DFT results

[LDA] ordered Hg0.5Zn0.5S (space group No. 156): calculated gap between filled and empty levels = 0.105 eV
[PW91] Hg5Se2Te3 (space group Imm2), Al substituting for Hg (site 3 of 3), 10% Al: calculated gap between filled and empty levels = 0.000 eV
[PW91] Pb2S3Se3Sn4 (space group No. 6) (remark: doubtful: the k-points may have missed a band edge, or a crossing of bands): calculated gap between filled and empty levels = 0.000 eV
[HSE06] antimony selenide (Sb2Se3), I-on-Se substitution (site 1 of 3) in a sheet, 5.56% I substitution: calculated gap between filled and empty levels = 0.917 eV, net spin moment of the cell = 1 μB, largest spin moment on one atom = 0.340 μB
[LDA] InTe (space group P63/mmc), neutral Te vacancy, 32-atom cell: calculated gap between filled and empty levels = 0.000 eV
[PBE+D3(BJ)] ordered HfS0.25Se1.75 (space group No. 1), Bi-on-Se substitution (site 5 of 7), site fraction 1/14 (remark: doubtful: the moment doesn't fit the electron count, so bands are partly filled on this k-mesh): calculated gap between filled and empty levels = 0.000 eV
[LDA] GeSi2 (space group P1), In substituting for Si (site 4 of 8), 1 in 16: calculated gap between filled and empty levels = 0.000 eV
[PBEsol] H2FeO2, Ga substituting for Fe in a sheet, 1 in 7 (remark: doubtful: the moment doesn't fit the electron count, so bands are partly filled on this k-mesh): calculated gap between filled and empty levels = 0.000 eV, calculated widest gap near the Fermi level = 0.233 eV
[PBE0] Cu3In2O6Sc (space group No. 12), neutral H at an interstitial site, cell size N_atoms = 36: calculated gap between filled and empty levels = 2.340 eV, net spin moment of the cell = 1 μB, largest spin moment on one atom = 0.235 μB
[r²SCAN] Ti2N2ClBr (space group Pmm2), Te substituting for Br, 1 in 4: calculated gap between filled and empty levels = 0.100 eV
[B3LYP] strontium titanate (SrTiO3) (space group No. 160), vanadium-on-Ti substitution, 25% V substitution: calculated gap between filled and empty levels = 0.000 eV
[BLYP] As2Ga2InP (space group No. 156), Mg-on-Ga substitution (next to 1 As and 3 P), site fraction 1/8: calculated gap between filled and empty levels = 0.000 eV
[PBEsol] 21R-silicon carbide, B-on-C substitution (site 1 of 7), 14.3% B substitution: calculated gap between filled and empty levels = 0.000 eV
[HSE06] ordered AlAs0.5Sb0.5 (space group No. 156), neutral vacant Al site (next to 3 As and 1 Sb), cell size N_atoms = 36 (remark: doubtful: the step to a band edge, which was taken from another method's bands, may not hold here): calculated gap between filled and empty levels = 0.000 eV
[rSCAN] AsGa2InSb2 (space group No. 119): calculated gap between filled and empty levels = 0.036 eV
[LDA] AgIn5Se8 (space group No. 111), Pb-on-In substitution (site 2 of 2), site fraction 1/10: calculated gap between filled and empty levels = 0.000 eV
[PBE] AgSbO3 (space group Fd-3m), P substituting for Sb, 1 in 8: calculated gap between filled and empty levels = 0.000 eV
[PBEsol] As3In6NP2 (space group No. 156), Ge-on-As substitution (site 3 of 3), 11.1% Ge substitution: calculated gap between filled and empty levels = 0.000 eV
[PBE+D3] In8S2Se3Te3 (space group No. 156), Si-on-In substitution (site 4 of 8), 12.5% Si substitution: calculated gap between filled and empty levels = 0.000 eV
[HSE06] HfS2Se2Sn (space group No. 156), In-on-Sn substitution, site fraction 1/4: calculated gap between filled and empty levels = 0.000 eV
[rVV10] HfS2Se2Ti (space group No. 156), Te-on-S substitution (next to 3 Hf), site fraction 1/8: calculated gap between filled and empty levels = 0.042 eV
[HSE06] In5NP2As2 (space group Cm) (remark: doubtful: the step to a band edge, which was taken from another method's bands, may not hold here): calculated gap between filled and empty levels = 0.000 eV
[PBE] Ca2MgSi2Sr (space group No. 14), La-on-Ca substitution (8-fold site), site fraction 1/8: calculated gap between filled and empty levels = 0.000 eV
[r2SCAN+D3(BJ)] AlAs3BiIn3 (space group No. 38), Se-on-Bi substitution, site fraction 1/4: calculated gap between filled and empty levels = 0.000 eV
[HSE06] GeHfO8TiZr (space group No. 6), N-on-O substitution (next to 1 Hf and 2 Ti), 12.5% N substitution: calculated gap between filled and empty levels = 2.219 eV, net spin moment of the cell = 1 μB, largest spin moment on one atom = 0.573 μB
[vdW-DF-C09] LiMn2NaO4 (space group No. 25): calculated gap between filled and empty levels = 0.192 eV
[PBE] Cd2Hg3ZnSe6 (space group Cm), Cl substituting for Se (next to 2 Hg and 2 Zn), 16.7% Cl: calculated gap between filled and empty levels = 0.000 eV
[r2SCAN0] Ba3O7Ti2 (space group No. 42), N-on-O substitution (site 3 of 3), site fraction 1/14: calculated gap between filled and empty levels = 0.000 eV, net spin moment of the cell = 1 μB, largest spin moment on one atom = 0.724 μB
[HSE06@PBE] Al2Ga2GeO8 (space group No. 12), N-on-O substitution (next to 2 Al), site fraction 1/16: calculated gap between filled and empty levels = 3.236 eV, net spin moment of the cell = 1 μB, largest spin moment on one atom = 0.290 μB
[PBE] R8 silicon (space group No. 148), neutral vacancy (site 2 of 2), cell size N_atoms = 32: calculated gap between filled and empty levels = 0.000 eV
[HSE06@PBE] In2Ga2GeO8 (space group P1), Hg substituting for Ga (6-fold site), 1 in 4: calculated gap between filled and empty levels = 1.370 eV, net spin moment of the cell = 1 μB, largest spin moment on one atom = 0.203 μB
[PBE] Be2GeLi2S (space group No. 99), neutral vacant S site, cell size N_atoms = 24: calculated gap between filled and empty levels = 0.000 eV